We ran LDA on WNi in Pmm2 ((001) biaxial strain, ε = -0.5%) and found that its density of states N(E) averaged over approximately E<sub>F</sub> ± 0.2 eV is 0.903 states/eV per atom.
We ran LDA on Fe<sub>2</sub>CO in R-3m and found that its density of states N(E) averaged over approximately E<sub>F</sub> ± 0.2 eV is 0.956 states/eV per atom, its average electron speed at the Fermi level is 1.917 10⁵ m/s, its spin polarization near E<sub>F</sub> is -72.69 % and its maximum spin magnetic moment on a single atom is 1.749 μ_B.
When fluorite-type Ga<sub>2</sub>Pt ((001) biaxial strain, ε = +0.8%) is calculated with r2SCAN, the density of states N(E) averaged over approximately E<sub>F</sub> ± 0.2 eV is 0.358 states/eV per atom, the average electron speed at the Fermi level is 11.23 10⁵ m/s, the energy relative to the unstrained structure is 0.596 meV atom⁻¹ and the average in-plane stress (σ<sub>xx</sub> + σ<sub>yy</sub>)/2 (tensile > 0) is 0.670 GPa.
When Pd is calculated with optB88-vdW, the density of states N(E) averaged over approximately E<sub>F</sub> ± 0.2 eV is 2.215 states/eV per atom, the average electron speed at the Fermi level is 2.724 10⁵ m/s, the isotropic shear modulus μ (Hill approximation) is 40.27 GPa, the VRH-averaged elastic modulus E is 111.9 GPa, the elastic stiffness constant C<sub>11</sub> is 193.4 GPa and the elastic stiffness constant C<sub>12</sub> is 155.9 GPa. Experimentally, it has a shear modulus of 48 GPa (polycrystal, 298 K), a Young's modulus of 115 GPa (fcc, 293 K, static), a C11 of 227 GPa (cubic, single crystal, 298 K, adiabatic) and a C12 of 176.1 GPa (0 K, adiabatic).
We ran PBE+D3 on ZnHg<sub>2</sub>Be in P2<sub>1</sub> (-0.5% [001] uniaxial strain) and found that its density of states N(E) averaged over approximately E<sub>F</sub> ± 0.2 eV is 0.274 states/eV per atom.
When FeCo in Pm-3m (on the lattice of TiCo) is calculated with PBE (remark: doubtful), the density of states N(E) averaged over approximately E<sub>F</sub> ± 0.2 eV is 0.612 states/eV per atom, the average electron speed at the Fermi level is 4.286 10⁵ m/s and the spin polarization near E<sub>F</sub> is -46.00 %.
We ran PBEsol on Bi<sub>3</sub>Al<sub>2</sub>Ga in P3m1 (remark: doubtful) and found that its density of states N(E) averaged over approximately E<sub>F</sub> ± 0.2 eV is 0.029 states/eV per atom.
We ran WC on NbP in Pnma (+2.4% biaxial strain in the (100) plane) and found that its density of states N(E) averaged over approximately E<sub>F</sub> ± 0.2 eV is 0.405 states/eV per atom.